Compound; Case; Functional; Remark; Transition level above valence band of Si0.75Ge0.25 (+2/+1) [eV]; Transition level below conduction band of Si0.75Ge0.25 (+2/+1) [eV]; Transition level above valence band of amorphous SiO2 (+2/+1) [eV]; Transition level below conduction band of amorphous SiO2 (+2/+1) [eV]
a Si vacancy near the interface of SiO2 on relaxed Si0.75Ge0.25(001); 1.2 Å into the Si0.75Ge0.25 from interface 1, at a site bonded to 1 Ge + 1 O + 2 Si; HSE; "one site in one model; one charge is only metastable; includes a wider rearrangement of the stack; the carrier is trapped on other atoms nearby; its rebonding leaves an atom further out short of a bond; this method missed its lab check"; -1.35; 2.35; 2.81; 4.66